Calculated properties

| Compound | Case | Method | Remark | VBM depth below the mean vacuum level of the two faces [eV] | Eea averaged over the two sides [eV] | Calculated band gap (counting any surface states) [eV] |
|---|---|---|---|---|---|---|
| T-phase (P42/nmc) Hf0.5Zr0.5O2 (100) film with 8 layers of metal ions and vacuum on both sides | 1 HCl adsorbed on each side of the slab per 37 Å² cell, Hf and Zr on alternating planes, indexed to a 3.6 × 3.6 × 5.2 Å bulk cell | one-shot HSE06 on r2SCAN+rVV10 orbitals and geometries | not checked against measurements; sensitive to the arrangement of H; the k-mesh can miss a band edge | 8.71 | 2.96 | 5.8 |